r2SCAN meta-GGA gives orthorhombic Sr3MgZn (Cmcm) a formation energy from the elements of -0.05 eV atom⁻¹.